DFT results

crystal; space group; method; remark; highest zone-center phonon [cm-1]
Ta2NbC3; P-3m1; DFT-PBEsol; without LO-TO splitting; 672